Computed values

orthorhombic PdIBr (space group #19); r²SCAN; net spin moment: 0.0 μ_B/atom
hexagonal Be2W3O8 (space group #186); r²SCAN; shear modulus: 100 GPa; Young's modulus E: 255 GPa
cubic Pt3O4 (110) (space group #223); r²SCAN; surface energy: 1.6 J m-2
hexagonal InWN2 (space group #187); r²SCAN; absolute reflectance anisotropy between polarizations at 633 nm: 33 points
tetragonal CsZn2As2 (space group #139); r²SCAN; formation energy: -0.4 eV/atom
tetragonal Na4Li(CN2)2(N3) (space group #139); HSE; theoretical minimum direct band gap: 4.23 eV
tetragonal Zn3CoS4 (space group #121); HSE; theoretical minimum direct band gap: 3.36 eV
Nb3Re (space group Pm-3n); r²SCAN; shear modulus: 49 GPa; Young's modulus E: 137 GPa
cubic In7AlSb8 (331) (space group #216); r2SCAN+rVV10 (remark: may be polar); surface energy: 0.7 J m-2
rhombohedral CuCrS2 (space group #166); r2SCAN+rVV10; formation energy: -0.7 eV/atom
tetragonal Y4BiMgSe4 (310) (space group #87); r2SCAN+rVV10; WF: 2.8 eV
trigonal Ag4PbNiO6 (space group #149); r2SCAN+U; maximum local magnetic moment: 1.65 μB; saturation magnetic polarisation J_s: 0.00 T; abs(P(E_F)): 0.00 %; energy change from FM to the most stable non-FM ordering: -8 meV per magnetic atom
PrOs2Si2 (space group I4/mmm), (001) surface; r²SCAN; WF: 2.1 eV
hexagonal Ca2Sn3Si3O11 (space group #174); r2SCAN+rVV10; formation energy: -2.7 eV/atom
orthorhombic LaLuSc2O6 (space group #26), temperature: 300, mass of: Lu, mass: 138.9; Boltzmann equation in PET-MAD, on a structure that the potential relaxed and DFT didn't, with Lu's mass set to 138.9; relative coherence contribution to the lattice thermal conductivity at 300 K (BTE, machine-learned potential, mass of one element modified): 30.00 %; 4ph share of the total scattering rate of heat-carrying phonons at 300 K (phonon BTE with an ML potential, mass substitution on one element): 7.0 %; phonon MFP at 50% κ_L accumulation at 300 K from the MLIP-based BTE with the atomic mass of one element modified: 9.0 nm; κ_L along a at 300 K (MLIP + BTE, one element's mass changed): 1.58 W/mK; BTE-calculated LTC along the b axis at 300 K using a machine-learned force field with one element assigned a different mass: 2.32 W/mK; c-axis κ_L at 300 K (MLIP, phonon BTE, one element's mass modified): 1.79 W/mK
La3Ga2AlCr2O12 (space group P1); HSE; theoretical minimum direct band gap: 4.50 eV; theoretical E_g (with SOC): 4.30 eV
triclinic AgMgF5 (space group #2); HSE; Δn at 193 nm (HSE06 bands): 0.743; real part of the complex refractive index at 193 nm from HSE06 bands: 1.75
monoclinic LiMgCr(PO4)2 (space group #8), temperature: 300; HSE; four-phonon scattering rate normalized to the total rate for heat-carrying phonons at 300 K (BTE at the HSE06 level): 7.1 %; cutoff MFP giving half of the total lattice thermal conductivity at 300 K by the BTE with the HSE06 hybrid functional: 32.1 nm
orthorhombic ScPtAl2 (space group #63); r²SCAN; formation energy: -1.0 eV/atom
Ge2Nb4O11S (space group Pc); r2SCANh; net spin moment: 0.0 μ_B/atom
orthorhombic BeVF4 (110) (space group #63); r2SCAN+rVV10; ionization potential: 4.2 eV
hexagonal Ti4P3S (space group #194); r²SCAN (remark: the magnetic order is undecided); net spin moment: 0.2 μ_B/atom
LiAl3 (space group R-3m); GGA-PBEsol; shear modulus: 26 GPa; Young's modulus E: 69 GPa
orthorhombic MgCo2O4 (space group #74); HSE; theoretical minimum direct band gap: 2.54 eV